formula & symmetry & system & functional & atomic volume [A^3/atom] \\
\hline
VW$_{2}$CN$_{2}$ & P3m1 & at 2 GPa & r2SCAN & 11.6 \\